{"formula": "MgSc2N", "sg": "No. 194", "case": "(10-10) slab, thickness t = 13.9 Å", "xc": "LDA", "remark": "doubtful: it includes the strain energy of another functional's geometry", "surface energy γ [J/m2]": 1.6}
{"formula": "Zr2Co2Al", "sg": "Immm", "case": "(010) surface, 13.0 Å film", "xc": "SevenNet-l3i5 (machine-learned potential)", "surface energy γ [J/m2]": 2.0}
{"formula": "La2Ru2Ga2C", "sg": "No. 12", "case": "(100) slab, thickness t = 12.9 Å", "xc": "HSE06", "remark": "doubtful: it includes the strain energy of another functional's geometry", "surface energy γ [J/m2]": 1.7}
{"formula": "AuAsTe", "sg": "C2/m", "case": "(001) surface, 11.8 Å film", "xc": "WC", "remark": "doubtful: it includes the strain energy of another functional's geometry", "surface energy γ [J/m2]": 0.5}
{"formula": "CaCu4P2", "sg": "No. 136", "case": "(001) slab, thickness t = 3.7 Å", "xc": "SOGGA", "remark": "doubtful: it includes the strain energy of another functional's geometry", "surface energy γ [J/m2]": 1.3}
{"formula": "TiPd3", "sg": "No. 139", "case": "(100) slab, thickness t = 9.7 Å", "xc": "r2SCAN+rVV10", "surface energy γ [J/m2]": 2.3}
{"formula": "Ag5Al2", "sg": "No. 166", "case": "(0001) slab, thickness t = 15.8 Å", "xc": "MACE-MPA-0 (machine-learned potential)", "surface energy γ [J/m2]": 0.7}
{"formula": "Cs2AgAuCl6", "sg": "No. 139", "case": "(100) slab, thickness t = 10.8 Å", "xc": "HSE06", "surface energy γ [J/m2]": 0.1}